Compound	Space group	System	Functional	Remark	Result
CoSi₂ (cobalt disilicide)	Fm3̄m, no. 225	(111) cleavage through a layer of substitutional Ti on Co sites, fluorite-type structure, 2.05 Ti per nm² or 1 per 4 primitive cells of the plane, neutral cell, cut between atomic planes 1.53 Å apart, with Si outermost on both sides, with Ti on the relaxed surface after cleaving	DFT-r2SCAN	-	partial charge on titanium from Bader analysis 1.26 e; d_min(Ti-Si) 2.534 Å; height of titanium relative to the outermost substrate atom -0.32 Å
amorphous mixed oxide of indium, gallium and zinc in the atomic proportions 3:2:1	-	In atom (bonded to 6 O; 3.53 Å from the defect) at an O vacancy holding two H (charge 0; as two H on metals; the missing O was bonded to 1 In and 2 Ga; nearest metals Ga at 2.1 Å, In at 2.1 Å, Ga at 2.4 Å, Ga at 3.2 Å and In at 3.7 Å)	DFT-r2SCAN	such values missed their lab check, which had only other elements; a learned potential made the glass; the sign means little, as η is near 1	C_Q (e²qQ/h) of ¹¹⁵In -121 MHz; asymmetry parameter of the nuclear quadrupole interaction 0.91
GaAs (gallium(III) arsenide)	-	Ga(As)–Zn(Ga) center, charge 0, spin 1/2, about Cs symmetry, nucleus: As with 4 Ga at 2.45 to 2.46 Å, 4.02 Å from the atom with the most spin, mean of 2 alike	r2SCAN on HSE06 geometries	probably depends on the cell's size; the sign means little, as η is near 1	⁷⁵As nuclear quadrupole coupling constant 16.8 MHz
hydroxylated (010) surface of β-Ga₂O₃ with OH densities of 5.8 nm⁻² (terminal) and 5.8 nm⁻² (bridging)	-	C atom (in C9H17N2Zr; bonded to 3 H and N; one of 4 alike) of the adsorbed product of the step O-H* + ZrCp(NMe2)3 → O-Zr(C5H5)(NMe2)2* + HNMe2, coverage 0.73 per nm²	PBEsol ΔSCF on r2SCAN+rVV10 geometries	its lab check passed, but had no case like this; the product may have lower forms	C 1s BE (vs. E_vac of the adsorbate-free surface, one-point calibration to experiment) 290.30 eV